DFT results

zinc germanium nitride (ZnGeN<sub>2</sub>) [I-42d] was studied in PBEsol on HSE06 bands + SOC, where its hole mobility at 300 K (in the basal plane) equals 78.14 cm²/(V s), its hole mobility at 300 K (along c) equals 132.2 cm²/(V s), its hole mobility at 300 K (in the strained plane, on average) equals 78.14 cm²/(V s) and its hole mobility at 300 K (normal to the strained plane) equals 132.2 cm²/(V s).